r²SCAN+D3(BJ) run on 2H-GaS, [1-100]–[11-20] shear strain: +1.12% finished: E_strained − E_unstrained = 0.383 meV/atom, τ_shear = 0.511 GPa